Calculated properties

formula & system & functional & result \\
\hline
α-cristobalite SiO2(101) with 4.9 Q3 silanols per nm² & etch step H(g) → H (on its neighbour O), with none of the surface's bonds parted, though O-Si is stretched to 2.3 Å (the first reaction of H• near the Si-O back bond of (*O)2(*S)SiF; S in place of one of the site's O neighbours), 1.63 nm² cell & r2SCAN+rVV10 & ΔZPE of activation from the adsorbed state 0.03 eV; ZPE(TS) − ZPE(separated reactants) 0.06 eV; ZPE correction to the adsorption energy before reaction 0.04 eV; zero-point correction to ΔEr, infinitely separated reactants to product 0.25 eV \\
β-Si3N4(0001) with 6.0 NH2 and 6.0 NH per nm² & reaction N-H* + SiH3Me → N-SiH2Me* + H2 (first ligand exchange), 1.50 nm² cell & r2SCAN+rVV10 & ΔZPE (adsorbed reactants → transition state) -0.11 eV; ΔZPE‡ relative to the separated reactants -0.10 eV; ZPE correction to the pre-reaction adsorption energy 0.02 eV; ZPE(separated products) − ZPE(separated reactants) -0.19 eV \\